Q: What does PBE0-D3(BJ)//ωB97X-D3(BJ) give for the gas-phase dissociative ionization e⁻ + Zr(NCO)(NMe2)3 → Zr(NCO)(NMe2)2 + NMe2⁺ (rearranged) + 2 e⁻ (remark: not checked against measurements)?
A: The 0 K thermochemical threshold energy is 9.59 eV.

Task: estimate the r2SCAN-D4//ωB97X-D3(BJ) result for the gas-phase DEA pathway from SbH2(NiPr2) to the fragment anion NiPr2⁻ and its neutral counterpart SbH2 (remark: not checked against measurements).
Answer: 0 K thermochemical threshold energy 1.05 eV

Q: What does CCSD(T)//ωB97X-D3(BJ) give for the gas-phase dissociative ionization e⁻ + WOF4(AsH3) → WOF4 + AsH3⁺ + 2 e⁻ (remark: not checked against measurements; some of this molecule's thresholds have a large triples correction)?
A: The 0 K thermochemical threshold energy is 10.06 eV.

Q: What does PBE0-D3(BJ)//ωB97X-D3(BJ) give for the gas-phase ion-pair formation e⁻ + SnCl3(SMe) → SnCl3⁻ + SMe⁺ (rearranged) + e⁻ (remark: not checked against measurements)?
A: The 0 K thermochemical threshold energy is 6.68 eV.